Calculated properties

According to r²SCAN, β-Ga2O3 (C2/m) containing Ge_Ga defects at 6.3×10²⁰ cm⁻³ (1.67% of all Ga sites) (periodic array of neutral dopants, site beside 4 O, at the undoped r2SCAN lattice, site symmetry m) (remark: not checked against measurements; another form is close in energy, and other methods may prefer it) has a lattice strain along a if the cell were freed of 0.202 %, a lattice strain along b if the cell were freed of 0.070 %, a lattice strain normal to a and b if the cell were freed of 0.089 %, a linear lattice strain per unit dopant concentration of 1.90 Å³ and a theoretical bandgap variation arising from impurity-induced lattice strain alone of -0.029 eV.